Calculated properties

crystal & space group & method & ΔR between polarizations at 555 nm [points] \\
\hline
orthorhombic ordered Zr$_{0.25}$Ti$_{0.75}$N & Cmmm & r2SCAN & 1 \\
monoclinic AsS$_5$Sc$_6$ & C2/m & r2SCAN & 1 \\
cubic AsCaSc$_3$Se$_3$ & Pm$\bar{3}$m & r2SCAN & 0 \\
orthorhombic S$_2$Sc$_3$Se & Immm & r2SCAN & 11 \\
NaCl-type SeZr & - & r2SCAN & 0 \\